Within optB88-vdW, rhombohedral PbZn<sub>3</sub>STe<sub>3</sub> (R3m) is found to have a formation energy from the elements of -0.41 eV atom⁻¹.
trigonal CsAgSnCl<sub>6</sub> (cesium silver tin chloride) (P312) was studied in LDA, where its formation energy from the elements equals -1.24 eV atom⁻¹.